DFT results

formula & symmetry & functional & result \\
\hline
Zr₃Bi₂ & R3̄m & DFT-r2SCAN & density 8.832 g/cm³; mean distance to the nearest neighbour 3.063 Å; lattice constant a 6.342 Å; lattice constant c 22.40 Å; mean distance from the Zr site to its 11 nearest neighbours 3.157 Å \\
ZnAgGaTe₃ & Cm & DFT-r2SCAN & density 5.768 g/cm³; mean distance to the nearest neighbour 2.644 Å; lattice constant a 14.56 Å; lattice constant b 4.356 Å; lattice constant c 6.299 Å; β of the conventional cell 115.6 ° \\
Y₂AgP₂O & C2/m & DFT-r2SCAN & density 5.393 g/cm³; mean distance to the nearest neighbour 2.328 Å; lattice constant a 14.78 Å; lattice constant b 4.063 Å; lattice constant c 10.37 Å; β of the conventional cell 134.0 ° \\
Nb₂PtS₄Se₂ & P3m1 & r2SCAN+D3(BJ) & density 6.071 g/cm³; mean distance to the nearest neighbour 2.476 Å; lattice constant a 3.477 Å; lattice constant c 17.43 Å; mean distance from the Nb site to its 6 nearest neighbours 2.520 Å \\